compound; system; functional; remark; result
thermal ALD of Ni on Ni(111) from Ni(tmeda)Cl2, then AlH3(N(CH3)3); doses: 10 Pa for 2 s then 100 Pa for 10 s, with 5 s purges, tmeda: tetramethylethylenediamine; a mean-field microkinetic model on rev-vdW-DF2 (worse than guessing on published processes); "this model missed its lab check; the model has no sink for the precursor's carbon, so any that stays limits growth; by-products leave only because the model's crowding weakens their binding; unlimited, CVD-like growth from an endless supply of gas, off the film's composition, with solid C favoured; the co-reactant alone keeps depositing its own metal"; net Ni growth per cycle (400 °C) 39 atoms/nm²
thermal ALD of NiSi on Ni/Si-terminated NiSi(010) (axes b < a < c) from NiCp2, then SiCl4, then H2; doses: 10 Pa for 2 s then 100 Pa for 10 s then 100 Pa for 10 s, with 5 s purges; a mean-field microkinetic model on r2SCAN+rVV10//rev-vdW-DF2 (worse than guessing on published processes); "this model missed its lab check; growth from the precursor alone may be false; the model has no sink for the precursor's carbon, so any that stays limits growth; saturation is unsure, as dense layers rebuild the surface; no growth of NiSi; that may be false, as this functional puts deposition too far uphill; not yet steady"; "net Ni growth per cycle (100 °C) 0.0053 atoms/nm²; net Si growth per cycle (100 °C) 0.00 atoms/nm²"